Simulation summary

At the r2SCAN ΔSCF level, a hydroxyl's O at interstitial H (charge -1; with two electrons trapped on metals) in amorphous ternary oxide containing gallium and zinc in a mole ratio of 1 to 1 (remark: a learned potential made the glass; without the cell's charged background, about 0.2 eV higher per unit of positive charge; some sites may ionize in a larger cell; most sites include a lasting rearrangement of the glass; most sites are probably less stable than at charge +1) shows an O 1s core-level shift (CLS) averaged over 8 sites and referenced to the mean O binding energy in the defect-free film of 0.87 eV, an O 1s BE shift vs. the defect-free film's O mean (lowest of 8 sites) of 0.40 eV and an O 1s BE shift vs. the defect-free film's O mean (highest of 8 sites) of 1.22 eV.

At the r2SCAN ΔSCF level, an O atom (neighbours Ga at 1.89 Å (which has 4 O), Ga at 2.02 Å (5 O), In at 2.14 Å (5 O), In at 2.57 Å (5 O), In at 2.60 Å (6 O); 2.68 Å from the defect) at an O vacancy holding one H (charge -1; as H on metal; the missing O was bonded to 4 In; nearest metals In at 2.0 Å, In at 2.1 Å, In at 2.2 Å, In at 2.8 Å and Ga at 3.3 Å) in amorphous ternary oxide containing indium and gallium in a mole ratio of 1 to 2 (remark: not checked against measurements; a learned potential made the glass; metals trap two of the electrons, and in HSE06 such forms are almost never as stable as charge +1; without the cell's charged background, about 0.2 eV higher per unit of positive charge) shows a ΔE_B(O 1s) with respect to the pristine-film O average of -0.32 eV.

According to r2SCAN ΔSCF on HSE06 geometries, an O atom (bonded to 2 Si at 1.65 to 1.66 Å with an angle of 149°; 4.1 Å from the defect's centre; 0.2 Å into the Si0.75Ge0.25 from the interface) at interstitial H (charge -1; 0.5 Å into the Si0.75Ge0.25 from the interface) in a stack of SiO₂ on Si₀.₇₅Ge₀.₂₅(001) biaxially strained to the Si lattice constant (remark: atoms' shifts narrowly missed their lab check; one small model of the interface; the alloy is an ordered stand-in; includes this model's interface dipole) has an O 1s core-electron binding energy shift (ΔCEBE), zeroed at the interior average of the amorphous SiO₂ film without the defect of -1.54 eV.

According to HSE06 ΔSCF on r2SCAN geometries, v_{O}–S_{O} in zinc(II) oxide (charge +2, atom: O with 4 Zn at 1.90 to 2.07 Å, 3.2 Å from the defect) (remark: such values missed their lab check) has an O 1s core-level shift (CLS) referenced to the ideal bulk crystal of 1.01 eV.

At the LAK ΔSCF on r2SCAN geometries level, an O atom (neighbours Zn at 2.06 Å (which has 5 O), In at 2.15 Å (5 O), In at 2.24 Å (6 O), In at 2.40 Å (5 O); 3.84 Å from the defect) at an O vacancy (charge 0; the missing O was bonded to 4 In; nearest metals In at 1.8 Å, In at 2.0 Å, In at 2.8 Å, In at 2.8 Å and In at 3.7 Å) in amorphous In-Zn oxide (In:Zn = 5:1) (remark: not checked against measurements; a learned potential made the glass; the structure isn't a minimum in HSE06; it may ionize in a larger cell; includes a lasting rearrangement of the glass) shows a ΔE_B(O 1s) with respect to the pristine-film O average of -0.17 eV.

According to LAK ΔSCF on r2SCAN geometries, an O atom (neighbours Zn at 2.02 Å (which has 4 O), Zn at 2.06 Å (4 O), Zn at 2.09 Å (4 O), In at 2.12 Å (5 O); 2.34 Å from the defect) at an O vacancy (charge +2; the missing O was bonded to 3 In and 2 Zn; nearest metals Zn at 2.2 Å, In at 2.4 Å, In at 2.4 Å, Zn at 2.4 Å and In at 2.6 Å) in amorphous ternary oxide containing indium and zinc in a mole ratio of 1 to 2 (remark: not checked against measurements; a learned potential made the glass; without the cell's charged background, about 0.2 eV higher per unit of positive charge) has a ΔE_B(O 1s) with respect to the pristine-film O average of 0.56 eV.

At the HSE06 ΔSCF on r2SCAN+rVV10 geometries level, an O atom (in C2H4O2; bonded to H and C; donating an H bond to O) of reacted acetic acid (turned into C3H7O2 (with CH3 from the slab, on Si)) on amorphous SiO2 with 2.1 OSiMe3 and 2.1 OH per nm² (adsorbed at a surface density of 0.69 × 10¹⁴ per cm²) (remark: not checked against measurements; one small patch, and a learned potential made the glass; the surface is metastable, as it has a lower form; other products may be lower) shows a BE(O 1s) − BE(O 1s of O bonded to H and C in gaseous AcOH) of -2.88 eV.

At the HSE06 ΔSCF on r2SCAN geometries level, an O atom (neighbours Ga at 1.84 Å (which has 4 O), Zn at 1.94 Å (4 O), Zn at 1.94 Å (4 O); 2.58 Å from the defect) at an O vacancy holding one H (charge -1; as H on metal; the missing O was bonded to 1 In and 2 Zn; nearest metals Zn at 1.9 Å, Zn at 2.3 Å, Zn at 2.9 Å, In at 2.9 Å and Zn at 3.3 Å) in amorphous indium gallium zinc oxide with an atomic ratio of In:Ga:Zn = 1:1:2 (remark: not checked against measurements; a learned potential made the glass; it may ionize in a larger cell; metals trap two of the electrons, and in HSE06 such forms are almost never as stable as charge +1; includes a lasting rearrangement of the glass; without the cell's charged background, about 0.2 eV higher per unit of positive charge) shows a ΔE_B(O 1s) with respect to the pristine-film O average of 0.47 eV.

At the HSE06 ΔSCF on r2SCAN geometries level, an O atom (neighbours Ga at 1.83 Å (which has 4 O), Ga at 1.83 Å (4 O), Zn at 1.90 Å (4 O)) in amorphous indium gallium zinc oxide with an atomic ratio of In:Ga:Zn = 1:4:1 (melt-quench model no. 1, without defects) (remark: not checked against measurements; a learned potential made the glass) shows a ΔE_B(O 1s) with respect to the pristine-film O average of 0.40 eV.

According to r2SCAN ΔSCF, an O atom (bonded to 4 Hf at 2.12 to 2.33 Å; 2.5 Å from the defect's centre; 4.3 Å into the monoclinic HfO2(010) from the electrode's outer plane) at an O vacancy (2.0 Å into the monoclinic HfO2(010) from the electrode's outer plane) in a stack of monoclinic HfO₂(010) slab contacted on both sides by TiN(001), with a surplus of 3.7 O atoms nm⁻² (remark: atoms' shifts narrowly missed their lab check; one small model of the interface; a lower structure may be missing; the shift's zero is unsure by a few tenths of an eV) has an O 1s core-level binding-energy shift ΔE_B from the mean peak position 3 to 5.5 Å from the metal in monoclinic HfO₂(010) with the defect absent of 0.19 eV.

At the r2SCAN ΔSCF level, an O atom (of a hydroxyl; neighbours Ga at 1.94 Å (which has 4 O), Zn at 1.98 Å (4 O); H at 1.000 Å; 1.0 Å from the defect) at interstitial H (charge -1; as a hydroxyl; nearest metals Ga at 2.3 Å, Zn at 2.4 Å, Zn at 2.7 Å, Ga at 2.8 Å and In at 2.9 Å) in amorphous InGaZnO4 of low density (5.53 g/cm³) (remark: a learned potential made the glass; metals trap two of the electrons, and in HSE06 such forms are almost never as stable as charge +1; without the cell's charged background, about 0.2 eV higher per unit of positive charge) shows a ΔE_B(O 1s) with respect to the pristine-film O average of 1.11 eV.

According to RPBE ΔSCF on r2SCAN+rVV10 geometries, an O atom (in CO; bonded to C) of the adsorbed product of the step Mo(CO)6 → Mo(CO)5* + CO* on clean Cu(111) (adsorbed at a surface density of 1.14 × 10¹⁴ per cm²) (remark: not checked against measurements; the product may have lower forms) has a core-level shift (CLS) of O 1s, after addition of the surface's pre-adsorption work function, with respect to O bound to C in the free hexacarbonylmolybdenum(0) molecule of -3.64 eV.

At the HSE06 ΔSCF on r2SCAN geometries level, an O atom (neighbours Ga at 1.98 Å (which has 4 O), Zn at 2.05 Å (4 O), In at 2.16 Å (5 O), In at 2.18 Å (5 O); 2.38 Å from the defect) at an O vacancy holding one H (charge +1; as H on metal; the missing O was bonded to 1 In, 1 Ga and 2 Zn; nearest metals Ga at 1.8 Å, Zn at 2.0 Å, In at 2.1 Å, Zn at 2.7 Å and Zn at 3.0 Å) in amorphous indium gallium zinc oxide with an atomic ratio of In:Ga:Zn = 5:1:6 (remark: not checked against measurements; a learned potential made the glass; without the cell's charged background, about 0.2 eV higher per unit of positive charge) shows a ΔE_B(O 1s) with respect to the pristine-film O average of 0.84 eV.

According to r2SCAN ΔSCF on r2SCAN+rVV10 geometries, an O atom (in C2F3O2; bonded to C, and to Al of the surface) of reacted CF3COOH (split into C2F3O2 (on Al) and H (on O)) on amorphous Al2O3 with 7.2 OH per nm² (coverage 0.90 per nm²) (remark: not checked against measurements; one small patch, and a learned potential made the glass; the surface is metastable, as it has a lower form; other products may be lower) has an O 1s BE shift (reference: O attached to C in CF₃COOH vapor) of -1.54 eV, an initial-state contribution to the O 1s core-level shift relative to O bonded to C in gas-phase CF₃COOH of -0.33 eV and an electronic relaxation part of the oxygen 1s XPS shift, referenced to O attached to C in CF₃COOH vapour of -1.21 eV.

At the r2SCAN ΔSCF on HSE06 geometries level, an O atom (bonded to 1 Si at 1.68 Å, 1 Zr at 2.06 Å and 1 Hf at 2.26 Å; 2.1 Å from the defect's centre; 0.1 Å into the amorphous SiO2 from the interface) at an O vacancy (charge -1; spin moment 1 μB; 0.3 Å into the orthorhombic Hf0.5Zr0.5O2 from the interface) in a stack of orthorhombic Hf₀.₅Zr₀.₅O₂(100) film on an amorphous SiO₂ substrate (remark: atoms' shifts narrowly missed their lab check; one small model of the interface; the alloy is an ordered stand-in; the mean of any spin-split line) shows an O 1s BE shift vs. the same atom without the defect of -0.88 eV.

According to r2SCAN ΔSCF, Se on O's site in monoclinic HfO2 in P21/c (charge 0, on the O site with 3 Hf at 2.04 to 2.14 Å, atom: O with 4 Hf at 2.06 to 2.26 Å, 4.3 Å from the defect) (remark: such values missed their lab check) has a ΔE_B(O 1s) relative to the same site in the perfect lattice of 0.34 eV, a ΔE_B(O 1s) relative to the perfect-crystal O site average of 0.58 eV, an initial-state component of the oxygen 1s XPS chemical shift, referenced to the same crystallographic site in the defect-free host of 0.30 eV and a final-state term of the O 1s CLS (referenced to the equivalent site in the defect-free bulk) of 0.04 eV.

According to r2SCAN ΔSCF, Oᵢ–Al_{Ga} in beta-gallia in C2/m (charge 0, on the Ga site with 6 O at 1.94 to 2.07 Å and the O site with 3 Ga at 1.84 to 1.94 Å, atom: O with 1 O at 1.46 Å and 1 Ga at 1.92 Å, part of the defect) (remark: such values missed their lab check) has a ΔE_B(O 1s) relative to the perfect-crystal O site average of 1.10 eV, an initial-state contribution to the O 1s core-level shift relative to the average over O sites in the perfect crystal of 0.97 eV and a final-state contribution to the O 1s core-level shift relative to the average over O sites in the perfect crystal of 0.13 eV.

At the r2SCAN ΔSCF on HSE06 geometries level, an O atom (bonded to 2 Si at 1.61 to 1.65 Å with an angle of 148°; 2.2 Å from the defect's centre; 1.1 Å into the amorphous SiO2 from the Si0.75Ge0.25/SiO2 interface at the channel's upper face) at an O vacancy (charge 0; at the Si0.75Ge0.25/SiO2 interface at the channel's upper face) in a stack of HfO₂/SiO₂ on s-Si₀.₇₅Ge₀.₂₅(001) (pseudomorphic to Si) (remark: atoms' shifts narrowly missed their lab check; one small model of the interface; the alloy is an ordered stand-in) shows an O 1s BE shift vs. the same atom without the defect of -0.09 eV.

At the PBEsol ΔSCF on HSE06 geometries level, an O atom (bonded to 2 Al at 1.73 to 1.74 Å with an angle of 104°; 5.4 Å into the amorphous Al2O3 from the interface) in a stack of amorphous Al2O3 on amorphous SiO2 (remark: atoms' shifts narrowly missed their lab check; one small model of the interface) shows an O 1s binding energy shift relative to the average inside the amorphous Al₂O₃ of -1.01 eV, an initial-state component of the oxygen 1s chemical shift from the mean peak position inside the amorphous Al₂O₃ of -0.75 eV and a core-hole screening contribution to the O 1s shift with respect to the average line in the interior of the amorphous Al₂O₃ of -0.26 eV.

According to r2SCAN ΔSCF, an O atom (neighbours Ga at 1.87 Å (which has 4 O), In at 2.17 Å (5 O), In at 2.17 Å (5 O); 2.91 Å from the defect) at an O vacancy (charge +2; the missing O was bonded to 1 In, 1 Ga and 2 Zn; nearest metals Zn at 2.3 Å, In at 2.7 Å, Zn at 2.7 Å, Ga at 2.9 Å and Ga at 3.3 Å) in amorphous indium gallium zinc oxide with an atomic ratio of In:Ga:Zn = 3:1:2 (remark: not checked against measurements; a learned potential made the glass; without the cell's charged background, about 0.2 eV higher per unit of positive charge) has a ΔE_B(O 1s) with respect to the pristine-film O average of 0.25 eV.

According to PBEsol ΔSCF on r2SCAN+rVV10 geometries, an O atom (in C9H21O6Ti; bonded to H and O; donating an H bond to O) of the adsorbed product of the step O-Ti(OiPr)3* + O3 → O-Ti(OiPr)2(OCMe2-OOOH)* (earlier: Ti(OiPr)4 binds at O-H and loses OiPr as iPrOH) on hydroxylated anatase TiO2(001), with 4.7 terminal OH per nm² (coverage 0.78 per nm²) (remark: not checked against measurements; the real surface's full reconstruction is left out; the product may have lower forms; less sure, as electrons probably drifted into a level that the hole pulls down) has an O 1s binding energy minus that of O bonded to O in gaseous O₃ of -2.65 eV.

According to LAK ΔSCF on r2SCAN geometries, a random atom in amorphous indium gallium zinc oxide with an atomic ratio of In:Ga:Zn = 3:1:1 (in the absence of defects) (remark: not checked against measurements; a learned potential made the glass) has an O 1s core-level shift (CLS) averaged over 32 sites and referenced to the mean O binding energy in the defect-free film of 0.01 eV, an O 1s BE shift vs. the defect-free film's O mean (lowest of 32 sites) of -0.73 eV, an O 1s BE shift vs. the defect-free film's O mean (highest of 32 sites) of 0.95 eV, a 1-sigma scatter of the oxygen 1s core-electron binding energy shift (ΔCEBE) across 32 sites of 0.40 eV, a chemical shift of the O 1s binding energy with respect to its average in the defect-free film, averaged over the 8 O atoms bound to 2 In and 1 Ga of -0.02 eV and an average O 1s chemical shift for oxygen bonded to 2 In, 1 Ga and 1 Zn (3 sites, relative to the mean oxygen binding energy in the defect-free film) of 0.26 eV.

According to PBEsol ΔSCF on r2SCAN geometries, an O atom (bonded to 4 Hf at 2.13 to 2.31 Å; 4.2 Å into the monoclinic HfO2(010) from the electrode's outer plane) in a stack of monoclinic HfO2(010) between Pt(111) electrodes (remark: atoms' shifts narrowly missed their lab check; one small model of the interface; the shift's zero is unsure by a few tenths of an eV) has an O 1s binding energy shift relative to the average in monoclinic HfO₂(010) at 3 to 5.5 Å from the metal of 0.00 eV, an initial-state term of the O 1s XPS chemical shift, measured from the mean peak position in monoclinic HfO₂(010) at a distance of 3 to 5.5 Å from the metal of 0.02 eV and a contribution of final-state effects to the oxygen 1s core-level shift, measured from the mean line of atoms lying 3 to 5.5 Å from the metal in monoclinic HfO₂(010) of -0.02 eV.

At the HSE06 ΔSCF on r2SCAN geometries level, an O atom (of a hydroxyl; neighbours Zn at 2.05 Å (which has 4 O), In at 2.21 Å (6 O), Zn at 2.30 Å (5 O); H at 0.996 Å; 1.0 Å from the defect) at interstitial H (charge +1; as a hydroxyl; nearest metals Zn at 2.4 Å, In at 2.7 Å, In at 2.7 Å, Zn at 2.8 Å and In at 2.9 Å) in amorphous ternary oxide containing indium and zinc in a mole ratio of 2 to 1 (remark: a learned potential made the glass; includes a lasting rearrangement of the glass; without the cell's charged background, about 0.2 eV higher per unit of positive charge) shows a ΔE_B(O 1s) with respect to the pristine-film O average of 1.31 eV.

At the r2SCAN ΔSCF level, an O atom (bonded to 1 Al at 1.90 Å, 2 Hf at 2.05 to 2.17 Å and 1 Ti at 2.33 Å; 1.6 Å into the monoclinic HfO2(001) from the electrode's outer plane) in a stack of Ti₃AlC(001)/m-HfO₂(001)/Ti₃AlC(001) stack (remark: atoms' shifts narrowly missed their lab check; one small model of the interface; the stack's own moments are left out; the shift's zero is unsure by a few tenths of an eV) shows an O 1s binding energy shift relative to the average in monoclinic HfO₂(001) at 3 to 5.5 Å from the metal of -0.16 eV.

According to r2SCAN ΔSCF, an O atom (bonded to 3 Hf at 2.04 to 2.14 Å; 4.7 Å into the monoclinic HfO2(001) from the electrode's outer plane) in a stack of TaC(001)/m-HfO₂(001)/TaC(001) stack (remark: atoms' shifts narrowly missed their lab check; one small model of the interface; the shift's zero is unsure by a few tenths of an eV) has an O 1s binding energy shift relative to the average in monoclinic HfO₂(001) at 3 to 5.5 Å from the metal of -0.05 eV.

According to HSE06 ΔSCF on r2SCAN geometries, an O atom (neighbours Ga at 1.86 Å (which has 4 O), Ga at 1.91 Å (4 O), Zn at 2.06 Å (4 O)) in amorphous In-Ga-Zn oxide (In:Ga:Zn = 1:1:4) (defect-free, quenched sample 3) (remark: not checked against measurements; a learned potential made the glass) has a ΔE_B(O 1s) with respect to the pristine-film O average of 0.24 eV.

At the r2SCAN ΔSCF on HSE06 geometries level, an O atom (bonded to 3 Al at 1.74 to 1.89 Å; 2.5 Å from the defect's centre; 5.1 Å into the amorphous Al2O3 from the interface) at an O vacancy (charge 0; 5.2 Å into the amorphous Al2O3 from the interface) in a stack of amorphous Al₂O₃ on an amorphous InGa₃Zn₂O₈ substrate (remark: atoms' shifts narrowly missed their lab check; one small model of the interface) shows an O 1s BE shift vs. the same atom without the defect of -0.09 eV.

At the r2SCAN ΔSCF on r2SCAN+rVV10 geometries level, an O atom (in C8H10O2Ru; bonded to C; one of 2 alike) of the adsorbed product of the step Ru(dmbd)(CO)3 → Ru(dmbd)(CO)2* + CO* (dmbd = 2,3-dimethylbutadiene) on clean Pt(111) (adsorbed at a surface density of 0.94 × 10¹⁴ per cm²) (remark: not checked against measurements; the program warned about the relaxation's electronic state; the product may have lower forms) shows an O 1s CLS after adding the surface's pre-adsorption work function (ref. O bonded to C in Ru(dmbd)(CO)₃ gas) of -2.35 eV, an initial-state part of the O 1s shift (relative to O bonded to C in gaseous Ru(dmbd)(CO)3, after adding the adsorbate-free surface's work function) of 0.08 eV and a final-state (screening) part of the O 1s shift (relative to O bonded to C in gaseous Ru(dmbd)(CO)3, after adding the adsorbate-free surface's work function) of -2.43 eV.

According to PBEsol ΔSCF on HSE06 geometries, the mean line of the regular O atoms inside the amorphous HfO2 in a stack of amorphous HfO2 on amorphous InGaZn4O7 (remark: one small model of the interface; includes this model's interface dipole) has an O 1s binding energy shift relative to the average inside the amorphous InGaZn₄O₇ of -0.49 eV.

At the LAK ΔSCF on r2SCAN geometries level, an O atom (bonded to 3 Ti at 2.19 to 2.21 Å and 2 Zr at 2.32 to 2.39 Å; 3.0 Å from the defect's centre; 1.4 Å outside the electrode's outer plane that the polarization points away from) at C on O's site (1.4 Å outside the electrode's outer plane that the polarization points away from) in a stack of orthorhombic Hf0.5Zr0.5O2 between TiN(111) electrodes with 5.6 more O per nm² (remark: atoms' shifts narrowly missed their lab check; one small model of the interface; the oxide has a head-to-head domain wall) shows an O 1s BE shift vs. the same atom without the defect of -0.19 eV.

According to r2SCAN ΔSCF on HSE06 geometries, an O atom (bonded to 2 Si at 1.62 to 1.71 Å with an angle of 148°; 1.7 Å from the defect's centre; at the Si/SiO2 interface at the channel's lower face) at a Si dangling bond (backed by two Si and one O) (charge -1; at the Si/SiO2 interface at the channel's lower face) in a stack of HfO2/nitrided SiO2 on Si(001) (remark: atoms' shifts narrowly missed their lab check; one small model of the interface) has an O 1s binding energy shift with respect to the average peak position within the amorphous SiO₂ on top of the channel without the defect of -1.93 eV.